DFT results

Co2Rh7 in P-31m / r²SCAN / minimum cobalt–rhodium bond distance d_min: 2.62 Å / minimum Rh–Rh interatomic distance: 2.62 Å